At the harmonic transition-state theory on RPBE//rev-vdW-DF2 level, the dissociation of adsorbed RhCl(PF3)2 into adsorbed Rh(PF3)2 and Cl on Rh(211) (remark: it probably has a faster way to split) shows a log10 of the site-normalized backward rate constant in s⁻¹ at unit coverages, 300 °C of 5.0 and a log10 of the reactive sticking probability at 300 °C of 0.0.
According to harmonic transition-state theory on RPBE//rev-vdW-DF2, the reaction Mo(CH2CHCHCH2)* + O* → Mo(CH2CHCCH2)* + OH* on Mo(110) (remark: a bond is so stretched that an adsorbate may be little more than its pieces) has a log10 of the site-normalized backward rate constant in s⁻¹ at unit coverages, 300 °C of 7.1.
According to harmonic transition-state theory on rev-vdW-DF2, surface decomposition of SiClCH3* to SiCH3* + Cl* on the Si termination of tetragonal-phase MoSi2(112) (remark: this method missed its lab check on barriers; the surface itself rearranges) has a log10 of the site-normalized backward rate constant in s⁻¹ at unit coverages, 300 °C of 6.9.
At the harmonic transition-state theory on RPBE//rev-vdW-DF2 level, the reaction CH3N* → CH3* + N* on Si-terminated C54-TiSi2(111) (remark: a lower minimum than the products' lies just after the saddle) shows a log10 of the site-normalized backward rate constant in s⁻¹ at unit coverages, 300 °C of -3.2.
At the harmonic transition-state theory on optB88-vdW//rev-vdW-DF2 level, the reaction Ru(dmbd)(CO)3* + O* → Ru(CH3C(CH)C(CH2)CH3)(CO)3* + OH* on Ru(0001) (dmbd: 2,3-dimethylbutadiene) (remark: the same calculation in rev-vdW-DF2 missed its lab check on barriers) shows a log10 of the site-normalized backward rate constant in s⁻¹ at unit coverages, 300 °C of -0.6.